DFT results

With DFT-r2SCAN, we obtain for MgMnVS4 [Imm2] a root-mean-square displacement of magnesium atoms along a at 298 K of 0.102 Å, a root-mean-square displacement of magnesium atoms along b at 298 K of 0.103 Å, a r.m.s. amplitude of thermal vibration of Mg along the c-axis at T = 298 K of 0.100 Å, a root-mean-square displacement of manganese atoms along a at 298 K of 0.093 Å, a root-mean-square displacement of manganese atoms along b at 298 K of 0.089 Å and a r.m.s. amplitude of thermal vibration of Mn along the c-axis at T = 298 K of 0.095 Å.
With r2SCAN+U, we obtain for Ba2Sr2Fe4O11 [Cmmm] a root-mean-square displacement of barium atoms along a at 298 K of 0.069 Å, a root-mean-square displacement of barium atoms along b at 298 K of 0.077 Å, a r.m.s. amplitude of thermal vibration of Ba along the c-axis at T = 298 K of 0.070 Å, a root-mean-square displacement of strontium atoms along a at 298 K of 0.074 Å, a root-mean-square displacement of strontium atoms along b at 298 K of 0.074 Å and a r.m.s. amplitude of thermal vibration of Sr along the c-axis at T = 298 K of 0.074 Å.
Calculations on CaGe(PO4)2 [C2/c] with DFT-r2SCAN yield a root-mean-square displacement of calcium atoms along a at 298 K of 0.086 Å, a root-mean-square displacement of calcium atoms along b at 298 K of 0.097 Å, a r.m.s. amplitude of thermal vibration of Ca along the c-axis at T = 298 K of 0.096 Å, a root-mean-square displacement of germanium atoms along a at 298 K of 0.062 Å, a root-mean-square displacement of germanium atoms along b at 298 K of 0.058 Å and a r.m.s. amplitude of thermal vibration of Ge along the c-axis at T = 298 K of 0.059 Å.
With DFT-r2SCAN, we obtain for FeSeS [Pmn2_1] a root-mean-square displacement of sulfur atoms along a at 298 K of 0.061 Å, a root-mean-square displacement of sulfur atoms along b at 298 K of 0.060 Å and a r.m.s. amplitude of thermal vibration of S along the c-axis at T = 298 K of 0.058 Å.
Calculations on KBiTe2 [R-3m] with r2SCAN+rVV10 yield a r.m.s. amplitude of thermal vibration of K along the c-axis at T = 298 K of 0.142 Å, an rms displacement of K perpendicular to c at 298 K of 0.153 Å, a r.m.s. amplitude of thermal vibration of Bi along the c-axis at T = 298 K of 0.134 Å, an rms displacement of Bi perpendicular to c at 298 K of 0.119 Å, a r.m.s. amplitude of thermal vibration of Te along the c-axis at T = 298 K of 0.118 Å and an rms displacement of Te perpendicular to c at 298 K of 0.119 Å.
With DFT-r2SCAN, we obtain for HoNi4P2 [P4_2/mnm] a r.m.s. amplitude of thermal vibration of Ho along the c-axis at T = 298 K of 0.062 Å, an rms displacement of Ho perpendicular to c at 298 K of 0.064 Å, a r.m.s. amplitude of thermal vibration of Ni along the c-axis at T = 298 K of 0.072 Å, an rms displacement of Ni perpendicular to c at 298 K of 0.073 Å, a r.m.s. amplitude of thermal vibration of P along the c-axis at T = 298 K of 0.061 Å and an rms displacement of P perpendicular to c at 298 K of 0.068 Å.
Calculations on ordered W0.5Mo0.5S2 [P-6m2] with r2SCAN+rVV10 yield a r.m.s. amplitude of thermal vibration of W along the c-axis at T = 298 K of 0.074 Å, an rms displacement of W perpendicular to c at 298 K of 0.055 Å, a r.m.s. amplitude of thermal vibration of Mo along the c-axis at T = 298 K of 0.076 Å, an rms displacement of Mo perpendicular to c at 298 K of 0.057 Å, a r.m.s. amplitude of thermal vibration of S along the c-axis at T = 298 K of 0.079 Å and an rms displacement of S perpendicular to c at 298 K of 0.071 Å.
Calculations on YAgTeSe [Cmm2] with r2SCAN+rVV10 yield a root-mean-square displacement of tellurium atoms along a at 298 K of 0.130 Å, a root-mean-square displacement of tellurium atoms along b at 298 K of 0.089 Å, a r.m.s. amplitude of thermal vibration of Te along the c-axis at T = 298 K of 0.104 Å, a root-mean-square displacement of selenium atoms along a at 298 K of 0.089 Å, a root-mean-square displacement of selenium atoms along b at 298 K of 0.130 Å and a r.m.s. amplitude of thermal vibration of Se along the c-axis at T = 298 K of 0.108 Å.